First-principles data

## RhPd$_2$PtZn$_4$ (I4/mmm)
DFT (r2SCAN) results
formation enthalpy: -0.60 eV/atom

## SrLaMnO$_4$ (I4mm)
r2SCAN+U+rVV10 results
formation enthalpy: -3.05 eV/atom

## KLaMg2Pb2 (P4/nmm)
DFT (r2SCAN) results
formation enthalpy: -0.49 eV/atom

## BaCuNpS$_3$ (Cmcm)
DFT (r2SCAN) results
formation enthalpy: -1.86 eV/atom